{"compound": "Gd-substituted wurtzite Al0.75Sc0.25N (16.7% cation-site substitution)", "system": "stress-free, one quasi-random Al28Sc12Gd8N48 cell", "method": "PBEsol", "static permittivity perpendicular to c (at fixed strain)": 11.11, "static permittivity along c (at fixed strain)": 15.28}
{"compound": "magnesium- and silicon-codoped wurtzite Al0.75Sc0.25N, with 8.33% and 8.33% of cation sites occupied, respectively", "system": "stress-free, one quasi-random Al28Sc12Si4Mg4N48 cell", "method": "r2SCAN+rVV10", "static permittivity perpendicular to c (at fixed strain)": 9.24, "static permittivity along c (at fixed strain)": 12.60}
{"compound": "wurtzite Al0.75Sc0.25N with O on 6.25% of the anion sites and compensating vacancies on 2.08% of the cation sites", "system": "(0001) film at +1% biaxial strain, one quasi-random Al35Sc12N45O3 cell", "method": "LDA", "remark": "not checked against measurements", "static permittivity perpendicular to c (at fixed strain)": 9.33, "static permittivity along c (at fixed strain)": 12.61}
{"compound": "magnesium- and titanium-codoped wurtzite GaN, with 8.33% and 8.33% of cation sites occupied, respectively", "system": "(0001) film at +2% biaxial strain, one quasi-random Ga40Mg4Ti4N48 cell", "method": "r2SCAN", "remark": "not checked against measurements", "static permittivity perpendicular to c (at fixed strain)": 10.94, "static permittivity along c (at fixed strain)": 12.45}
{"compound": "wurtzite AlN in which Hf replaces 4.17% of the cations and C replaces 4.17% of the anions", "system": "stress-free, one quasi-random Al46Hf2C2N46 cell", "method": "r2SCAN+rVV10", "static permittivity perpendicular to c (at fixed strain)": 8.17, "static permittivity along c (at fixed strain)": 11.14}
{"compound": "La-substituted wurtzite Al0.75Sc0.25N (16.7% cation-site substitution)", "system": "(0001) film at +1% biaxial strain, one quasi-random Al28Sc12La8N48 cell", "method": "r2SCAN+rVV10", "remark": "not checked against measurements", "static permittivity perpendicular to c (at fixed strain)": 12.89, "static permittivity along c (at fixed strain)": 16.50}
{"compound": "zinc- and silicon-codoped wurtzite Al0.75Sc0.25N, with 4.17% and 4.17% of cation sites occupied, respectively", "system": "stress-free, one quasi-random Al32Sc12Si2Zn2N48 cell", "method": "PBEsol", "static permittivity perpendicular to c (at fixed strain)": 9.81, "static permittivity along c (at fixed strain)": 13.07}
{"compound": "wurtzite GaN with Mg on 16.7% of the cation sites and Ti on 16.7% of the cation sites", "system": "(0001) film at -2% biaxial strain, one quasi-random Ga32Mg8Ti8N48 cell", "method": "LDA", "remark": "not checked against measurements", "static permittivity perpendicular to c (at fixed strain)": 10.78, "static permittivity along c (at fixed strain)": 12.33}